Simulation summary

Crystal  Space group  System  Method  Remark  Result
m-hafnia  -  pair made of C substituting for O and F at an interstitial site, charge 0, spin 1/2, on the O site with 3 Hf at a mean 2.08 Å, about C1 symmetry, nucleus: Hf with 7 O at 2.04 to 2.22 Å, 3.29 Å from the atom with the most spin  DD-PBE0 on HSE06 geometries  a lower, rearranged state exists; the isotropic part lacks core polarization  A_iso(¹⁷⁷Hf) 32.4 MHz; dipolar ¹⁷⁷Hf hyperfine coupling constant T (A∥ = a_iso + 2T) 1.92 MHz
amorphous InGaZnO4 with 6.9 OH per nm²  -  reaction HfCl4 → HfCl3* + Cl*, 1.16 nm² cell  ωB97M-V//r2SCAN+rVV10  r2SCAN+rVV10 missed its lab check on barriers; a lower path may exist; an unconfirmed saddle; includes a rearrangement of the surface; one patch of a glass that a learned potential made; other bonds change too; the adsorbed molecule has a nearly broken bond; the slab has a lower form  activation barrier from the adsorbed state 1.50 eV
B4 ZnO with 4.17% Se occupancy of the anion site  -  stress-free, Zn48O46Se2 cell, single domain  r2SCAN+rVV10  this method missed its lab check  d33 12.0 pm/V; d31 -6.0 pm/V; d15 -14.1 pm/V; film piezoelectric modulus d33,f under substrate clamping, along c 5.90 pm/V
a-In–Ga–Zn–O with cation ratio In:Ga:Zn = 2:1:1  -  O atom (bonded to 3 In and 1 Ga; 3.99 Å from the defect) at interstitial H (charge -1; as a hydroxyl; nearest metals Zn at 2.5 Å, Zn at 2.6 Å, Ga at 2.7 Å, In at 2.8 Å and Ga at 3.0 Å)  HSE06 on r2SCAN geometries  such values missed their lab check; a learned potential made the glass; the structure isn't a minimum in HSE06; metals trap two of the electrons, and in HSE06 such forms are almost never as stable as charge +1; includes a lasting rearrangement of the glass  electric quadrupole coupling constant C_Q of the O-17 nucleus 4.66 MHz
polar orthorhombic Hf0.5Zr0.5O2 (space group Pca2₁)  -  (011) film at +2% biaxial strain, one quasi-random Hf16Zr16O64 cell  r2SCAN+rVV10  -  ρ 8.074 g/cm3; effective polar phonon wavenumber 288 cm^-1
the reaction 2 RuAl(s) + Ru(chd)(CO)3(g) → Al2O3(s) + 3 Ru(s) + 7 C(s) + 2 CH4(g)  -  chd: 1,3-cyclohexadiene  r2SCAN+rVV10//rev-vdW-DF2  this method missed its lab check, putting depositions too far uphill  E_elec(products) − E_elec(reactants) -12.07 eV; Δ_rG at 200 °C, p_i = 1 bar for every gas -11.90 eV; Δ_rG at 300 °C, p_i = 1 bar for every gas -11.85 eV; Δ_rG at 400 °C, p_i = 1 bar for every gas -11.79 eV
the reaction Mo(NH)Br* → MoBr* + NH* on Mo/N-terminated β-Mo2N(001)  -  -  harmonic transition-state theory on optB88-vdW//rev-vdW-DF2  the same calculation in rev-vdW-DF2 missed its lab check on barriers; the surface itself rearranges; a much lower path may exist  base-10 logarithm of the forward reaction rate constant in s⁻¹ at 200 °C 0.2; base-10 logarithm of the forward reaction rate constant in s⁻¹ at 300 °C 2.4; base-10 logarithm of the forward reaction rate constant in s⁻¹ at 400 °C 3.9; log10 of the reverse rate constant in s⁻¹ at 300 °C, per site at unit coverages 6.7
Hf(N(CH3)2)4 adsorbed on Hf/N-terminated HfN(100)  -  -  rev-vdW-DF2  this method missed its lab check on binding energies; the program warned about an electronic state  free energy of adsorption with harmonic vibrational contributions at 200 °C and 10 Pa -1.27 eV; free energy of adsorption with harmonic vibrational contributions at 300 °C and 10 Pa -0.89 eV; free energy of adsorption with harmonic vibrational contributions at 400 °C and 10 Pa -0.50 eV
ordered In0.75Al0.25As  No. 215  Sn substituting for Al, an ordered alloy  DD-RSH-CAM + a hydrogenic model with r2SCAN's band mass  spin-orbit coupling matters here, and is left out; this method missed its lab check  (+1/0) donor level above the valence band 1.15 eV; (+1/0) donor level below the conduction band 0.00 eV
the gas-phase ion-pair formation e⁻ + Bi(NMe2)3 → Bi(NMe2)2⁺ + NMe2⁻ + e⁻  -  -  B2GP-PLYP-D3(BJ)//ωB97X-D3(BJ)  not checked against measurements  thermochemical threshold at 0 K 7.51 eV
a-Al2O3 (7.2 F/nm²)  -  F atom (bonded to H, and to Al of the surface; donating an H bond to F) of intact adsorbed HF, coverage 0.90 per nm²  HSE06 ΔSCF on r2SCAN+rVV10 geometries  not checked against measurements; one small patch, and a learned potential made the glass; the surface is metastable, as it has a lower form; at best metastable, as a reacted form is lower; a bond of the surface opens  F 1s XPS chemical shift referenced to the F atom bonded to H in the free HF molecule -0.13 eV
gas-phase reaction Cr(CO)5(OH2) → Cr(CO)5 + H2O  -  -  a collision-limit estimate on ωB97M(2)//PBE0-D3(BJ)  not checked against measurements; a structure keeps a stray imaginary mode  maximum possible log10 k∞ at 200 °C, k∞ in s⁻¹ 7.4; maximum possible log10 k∞ at 300 °C, k∞ in s⁻¹ 9.0; maximum possible log10 k∞ at 400 °C, k∞ in s⁻¹ 10.1
gaseous Ni(CO)2(N2)  -  name: dicarbonyl(dinitrogen)nickel  B2GP-PLYP-D3(BJ)//ωB97X-D3(BJ)  not checked against measurements; the double hybrid and the other functionals disagree; an electronic state is unsure  IE_v 9.72 eV
scandium trialuminide (Al3Sc)  No. 221  one S atom captured by the Al monovacancy, S next to 8 Al and 4 Sc, including the vacancy's formation, S taken from H2S with release of H2, removed Al referred to the pure element  PBEsol on rescaled r2SCAN geometries  not checked against measurements  E_sol (no ZPE) 0.66 eV; ZPE-corrected solution energy (ZPE from r2SCAN) 0.56 eV
AlMe3 adsorbed on amorphous SiO2 with 4.1 OH per nm²  -  coverage 0.69 per nm², reacted: split into AlC2H6 (on O) and CH3 (on Si), 1 Al-C bond opened  HSE06-D3//r2SCAN+rVV10  the same calculation in r2SCAN+rVV10 missed its lab check; one small patch, and a learned potential made the glass; counts from the monomer, though the vapour can be largely dimers; the surface is metastable, as it has a lower form; other products may be lower  adsorption energy of the reacted state relative to the gas-phase molecule (negative if exothermic) -2.35 eV
elementary step Al(N(CH3)2)2Cl* → Al(N(CH3)2)2* + Cl* over the Al–Ni-terminated (110) surface of NiAl  -  -  harmonic transition-state theory on optB88-vdW//rev-vdW-DF2  the same calculation in rev-vdW-DF2 missed its lab check on barriers; the saddle has no imaginary mode on a rigid slab  base-10 logarithm of the forward reaction rate constant in s⁻¹ at 200 °C 5.0; base-10 logarithm of the forward reaction rate constant in s⁻¹ at 300 °C 6.7; base-10 logarithm of the forward reaction rate constant in s⁻¹ at 400 °C 7.8; log10 of the reverse rate constant in s⁻¹ at 300 °C, per site at unit coverages 13.1; log₁₀ of the surface reaction probability per collision from the gas phase at 300 °C 0.0